Task: estimate the r²SCAN result for a neutral O vacancy in BiAlO3 in R3m (O-rich) (remark: Another defect let the crystal relax to a form that is 3 meV per atom lower, so the crystal is unstable at 0 K, and these numbers are for the undistorted form).
Answer: E_form 5.1 eV

Q: What does r²SCAN give for a neutral Mg vacancy in MgCdSi2P4 in I-4 (Mg-rich)?
A: The E_form is 4.4 eV.

Q: What does r²SCAN give for a neutral missing Pt atom in Al2Pt5Y in I4/mmm, no. 139 (2b lattice site, (x, y, z) = (0, 0, 0.5), Pt-rich chemical potential limit)?
A: The E_form is 1.2 eV.

Task: estimate the r²SCAN result for a neutral missing Mo atom in Cr3Si-type trimolybdenum silicide (Mo-rich limit).
Answer: E_form 2.4 eV